First-principles data

[HSE06 on r2SCAN+rVV10 geometries] Sc substituting for Al paired with an N vacancy at the 180° domain wall on (10-10) in wurtzite AlN, zigzag IDB* with a defect of charge +1 per 185 Å² of wall, located at (0.333, 0.667, 0) and (-0.333, 0.333, 0) in non-polar parent coordinates (remark: not checked against measurements; uncorrected for its images' field, which can attract the wall): defect binding energy at the domain wall, where positive values favour binding = 0.347 eV, abs(ΔE) between the two domains = 0.000 eV
[HSE06 on r2SCAN+rVV10 geometries] manganese–oxygen vacancy pair (Mn on the Ti site) located at the 180° (100) domain boundary in tetragonal PbTiO3, with a and b clamped to SrTiO3, charge 0, defect at (0.5, 0.5, 0.5) and (0.5, 0, 0.5) of the non-polar parent's cell, one defect per 65 Å² of wall (remark: not checked against measurements): defect binding energy at the domain wall, where positive values favour binding = 0.529 eV, abs(ΔE) between the two domains = 0.001 eV
[r2SCAN+rVV10] scandium replacing gallium paired with oxygen replacing nitrogen at the 180-degree domain wall on (10-10) in wurtzite GaN, zigzag IDB* with a defect of charge +1 per 99 Å² of wall, located at (0.333, 0.667, 0) and (-0.333, 0.333, 0) in non-polar parent coordinates (remark: not checked against measurements; uncorrected for its images' field, which can attract the wall): defect binding energy at the domain wall, where positive values favour binding = 0.286 eV, abs(ΔE) between the two domains = 0.000 eV
[r2SCAN on r2SCAN+rVV10 geometries] Zr in place of Nb at the 180° domain wall on (11-20) in R3c LiNbO3, the Y wall, charge -1, defect at (0, 0, 0) of the non-polar parent's rhombohedral cell, one defect per 82 Å² of wall (remark: not checked against measurements; uncorrected for its images' field, which can attract the wall): defect binding energy at the domain wall, where positive values favour binding = 0.077 eV, abs(ΔE) between the two domains = 0.001 eV
[r2SCAN+rVV10] a vacancy of Al paired with O in place of N at the 180° domain wall on (11-20) in wurtzite AlN, the armchair inversion boundary, charge -2, defect at (0.333, 0.667, 0) and (-0.333, 0.333, 0) of the non-polar parent's cell, one defect per 107 Å² of wall (remark: not checked against measurements; uncorrected for its images' field, which can attract the wall): defect binding energy at the domain wall, where positive values favour binding = 0.402 eV, abs(ΔE) between the two domains = 0.000 eV
[r2SCAN+rVV10] tetragonal BaTiO3 with N replacing O at the 180° domain wall on (100), biaxially clamped to SrTiO3 along a and b, defect charge state -1, located at (0.5, 0.5, 0) of the paraelectric parent cell, periodic wall area 65 Å² per defect (remark: not checked against measurements; uncorrected for its images' field, which can attract the wall): defect binding energy at the domain wall, where positive values favour binding = 0.008 eV, abs(ΔE) between the two domains = 0.000 eV
[r2SCAN+rVV10] polar orthorhombic Pca2₁ HfO2 with Al on an Hf site paired with a vacant O site at the 180° domain wall on (010), sign change of the tetragonal order parameter at a locally Pbca wall, polar sheets in register, charge +1 defect at (x, y, z) = (0, 0, 0) and (-0.25, -0.25, -0.25) of the nonpolar parent cell, 3-fold O site, one such defect every 53 Å² of wall (remark: not checked against measurements; the defect partly reverses its neighbours; the defect changes its form as the wall passes; a layer can be half reversed, so the wall's places are only nominal; uncorrected for its images' field, which can attract the wall): defect binding energy at the domain wall, where positive values favour binding = -0.068 eV
[LDA on r2SCAN+rVV10 geometries] Y-on-Hf substitutional defect at a head-to-tail 90° domain wall parallel to (011) in polar o-phase (Pca21) Hf0.5Zr0.5O2, a twin that exchanges b and c, by the operation (a,c,b), cations ordered in planes that alternate along a, charge -1, defect at (0, 0, 0) of the non-polar parent's cell, one defect per 75 Å² of wall (remark: not checked against measurements; the periodic cell distorts the wall's potential step; a deeper place may be missing; uncorrected for its images' field, which can attract the wall): defect binding energy at the domain wall, where positive values favour binding = 0.073 eV
[r2SCAN+rVV10] Sc in place of Al paired with O in place of N at the 180° domain wall on (21-30) in wurtzite AlN, an IDB* with a kink every 2½ cells, whose step moves those kinks, charge +1, defect at (0.333, 0.667, 0) and (0.333, 0.667, 0.5) of the non-polar parent's cell, one defect per 82 Å² of wall (remark: not checked against measurements; uncorrected for its images' field, which can attract the wall): defect binding energy at the domain wall, where positive values favour binding = 0.146 eV, abs(ΔE) between the two domains = 0.297 eV
[r2SCAN on r2SCAN+rVV10 geometries] substitutional Be on the Al site at the 180° domain wall lying in the (21-30) plane of wurtzite AlN, IDB* wall with one kink per 2.5 unit cells, moving by kink propagation, q = -1, wall area per defect 82 Å² (remark: not checked against measurements; uncorrected for its images' field, which can attract the wall): defect binding energy at the domain wall, where positive values favour binding = 0.156 eV, abs(ΔE) between the two domains = 0.000 eV
[LDA on r2SCAN+rVV10 geometries] substitutional Mg on the Al site at the 180° domain wall lying in the (10-10) plane of wurtzite AlN, defect of charge -1 at the zigzag IDB*, one per 93 Å² of wall, crystal biaxially strained by +2% in the basal plane (remark: not checked against measurements; uncorrected for its images' field, which can attract the wall): defect binding energy at the domain wall, where positive values favour binding = 0.118 eV, abs(ΔE) between the two domains = 0.000 eV
[r2SCAN+rVV10] La in place of Hf at the 180° domain wall on (010) in polar orthorhombic (Pca21) HfO2, with the tetragonal pattern kept and the polar layers in register, charge -1, defect at (0, 0, 0) of the non-polar parent's cell, one defect per 106 Å² of wall (remark: not checked against measurements; uncorrected for its images' field, which can attract the wall): defect binding energy at the domain wall, where positive values favour binding = 0.251 eV, abs(ΔE) between the two domains = 0.001 eV
[r2SCAN on r2SCAN+rVV10 geometries] O vacancy at the 180° domain wall on (010) in polar orthorhombic (Pca2₁) Hf0.5Zr0.5O2, with the tetragonal pattern reversed and the polar layers in register, which is locally Pbca, cations ordered in planes that alternate along c, charge +1, defect at (0.25, 0.75, 0.25) of the non-polar parent's cell, 3-fold O site, one defect per 53 Å² of wall (remark: not checked against measurements; uncorrected for its images' field, which can attract the wall): defect binding energy at the domain wall, where positive values favour binding = 0.001 eV, abs(ΔE) between the two domains = 0.000 eV
[LDA on r2SCAN+rVV10 geometries] Hf in place of Nb at the 180° domain wall on (11-20) in R3c LiNbO3, the Y wall, charge -1, defect at (0, 0, 0) of the non-polar parent's rhombohedral cell, one defect per 82 Å² of wall (remark: not checked against measurements; uncorrected for its images' field, which can attract the wall): defect binding energy at the domain wall, where positive values favour binding = 0.060 eV, abs(ΔE) between the two domains = 0.003 eV
[r2SCAN+rVV10] substitutional Hf on the Ga site at the 180° domain wall lying in the (10-10) plane of wurtzite GaN, IDB* zigzag wall, q = +1, 99 Å² of wall per defect (remark: not checked against measurements; uncorrected for its images' field, which can attract the wall): defect binding energy at the domain wall, where positive values favour binding = 0.081 eV, abs(ΔE) between the two domains = 0.000 eV
[HSE06 on r2SCAN+rVV10 geometries] polar orthorhombic Pca2₁ HfO2 with Y on an Hf site paired with a vacant O site at the 180° domain wall on (010), sign change of the tetragonal order parameter at a locally Pbca wall, polar sheets in register, charge +1 defect at (x, y, z) = (0, 0, 0) and (0.25, -0.25, 0.25) of the nonpolar parent cell, 3-fold O site, one such defect every 53 Å² of wall (remark: not checked against measurements; uncorrected for its images' field, which can attract the wall): defect binding energy at the domain wall, where positive values favour binding = 0.023 eV, abs(ΔE) between the two domains = 0.000 eV
[r2SCAN+rVV10] substitutional Zr on the Ti site at the (101)-oriented head-to-tail 90° domain wall of tetragonal PbTiO3, net defect charge 0, site x = 0.5, y = 0.5, z = 0.5 in the nonpolar parent's cell, 89 Å² of domain boundary per defect (remark: not checked against measurements): defect binding energy at the domain wall, where positive values favour binding = 0.119 eV, abs(ΔE) between the two domains = 0.000 eV
[r2SCAN on r2SCAN+rVV10 geometries] O vacancy at the 180° domain wall on (100) in polar orthorhombic (Pca2₁) HfO2, with the tetragonal pattern reversed and the polar layers in register, charge 0, defect at (0.25, 0.75, 0.25) of the non-polar parent's cell, 3-fold O site, one defect per 51 Å² of wall (remark: not checked against measurements; the wall slides freely from some places): defect binding energy at the domain wall, where positive values favour binding = 0.338 eV
[HSE06 on r2SCAN+rVV10 geometries] Mg in place of Al paired with O in place of N at the 180° domain wall on (11-20) in wurtzite AlN, the armchair inversion boundary, charge 0, defect at (0.333, 0.667, 0) and (0.333, 0.667, -0.5) of the non-polar parent's cell, one defect per 107 Å² of wall (remark: not checked against measurements): defect binding energy at the domain wall, where positive values favour binding = 0.077 eV, abs(ΔE) between the two domains = 0.517 eV
[PBEsol on r2SCAN+rVV10 geometries] Ca in place of Al at the 180° domain wall on (21-30) in wurtzite AlN, an IDB* with a kink every 2½ cells, whose step moves those kinks, charge -1, one defect per 82 Å² of wall (remark: not checked against measurements; uncorrected for its images' field, which can attract the wall): defect binding energy at the domain wall, where positive values favour binding = 0.145 eV, abs(ΔE) between the two domains = 0.000 eV
[PBEsol on r2SCAN+rVV10 geometries] magnesium–oxygen vacancy pair (Mg on the Ti site) located at the 180° (100) domain boundary in tetragonal BaTiO3, with a and b clamped to SrTiO3, charge 0, defect at (0.5, 0.5, 0.5) and (0.5, 0.5, 0) of the non-polar parent's cell, one defect per 65 Å² of wall (remark: not checked against measurements; the defect partly reverses its neighbours): defect binding energy at the domain wall, where positive values favour binding = 0.033 eV, abs(ΔE) between the two domains = 0.031 eV
[HSE06 on r2SCAN+rVV10 geometries] wz-AlN with V_N at the 180° DW on (10-10), IDB* zigzag wall, q = +3, 93 Å² of wall per defect (remark: not checked against measurements; uncorrected for its images' field, which can attract the wall): defect binding energy at the domain wall, where positive values favour binding = 0.535 eV, abs(ΔE) between the two domains = 0.000 eV
[r2SCAN+rVV10] substitutional Hf on the Al site at the 180° domain wall lying in the (10-10) plane of wurtzite AlN, defect of charge +1 at the zigzag IDB*, one per 93 Å² of wall, crystal biaxially strained by +2% in the basal plane (remark: not checked against measurements; uncorrected for its images' field, which can attract the wall): defect binding energy at the domain wall, where positive values favour binding = 0.067 eV, abs(ΔE) between the two domains = 0.000 eV
[PBEsol on r2SCAN+rVV10 geometries] Ce in place of Hf at the head-to-tail 90° domain wall on (011) in polar orthorhombic (Pca21) HfO2, a twin that exchanges b and c, by the operation (a,c,b), charge 0, defect at (0, 0, 0) of the non-polar parent's cell, one defect per 74 Å² of wall (remark: not checked against measurements; the wall slides freely from some places): defect binding energy at the domain wall, where positive values favour binding = 0.093 eV